Simulation summary

1. Cu5GaP in P4/mmm: r2SCAN wavelength of the reflectance dip 440 nm, reflectance R(λ_dip) 39 %
2. V4CrRu in Cmmm: r2SCAN wavelength of the reflectance dip 440 nm, reflectance R(λ_dip) 58 %
3. YSc3Au4 in R-3m: r2SCAN wavelength of the reflectance dip 510 nm, reflectance R(λ_dip) 26 %
4. NiP4 in P21/c: r2SCAN wavelength of the reflectance dip 670 nm, reflectance R(λ_dip) 34 %
5. ordered Hf0.2Ti0.8Mn in P4/mmm: r2SCAN wavelength of the reflectance dip 530 nm, reflectance R(λ_dip) 41 %
6. YAl6 in P4/nbm: r2SCAN wavelength of the reflectance dip 630 nm, reflectance R(λ_dip) 63 %
7. GdMg2Ag in Fm-3m: r2SCAN wavelength of the reflectance dip 510 nm, reflectance R(λ_dip) 47 %
8. SrZrPt2Ga2 in P-3m1: r2SCAN wavelength of the reflectance dip 620 nm, reflectance R(λ_dip) 38 %
9. PdAl4Si in R-3m: r2SCAN wavelength of the reflectance dip 560 nm, reflectance R(λ_dip) 53 %
10. Ba2Zn2Al3 in C2/m: r2SCAN wavelength of the reflectance dip 600 nm, reflectance R(λ_dip) 47 %
11. HfSbSe4 in C2/m: r2SCAN+rVV10 wavelength of the reflectance dip 430 nm, reflectance R(λ_dip) 28 %
12. NiCuSi in P63/mmc: r2SCAN wavelength of the reflectance dip 650 nm, reflectance R(λ_dip) 47 %
13. Li7Sn3 in P21/m: r2SCAN wavelength of the reflectance dip 700 nm, reflectance R(λ_dip) 42 %
14. ThNi2Ge2 in I4/mmm: r2SCAN wavelength of the reflectance dip 410 nm, reflectance R(λ_dip) 35 %
15. Co8In in I4/mmm: r2SCAN wavelength of the reflectance dip 430 nm, reflectance R(λ_dip) 53 %
16. Sc2Rh5In in Pbam: r2SCAN wavelength of the reflectance dip 670 nm, reflectance R(λ_dip) 47 %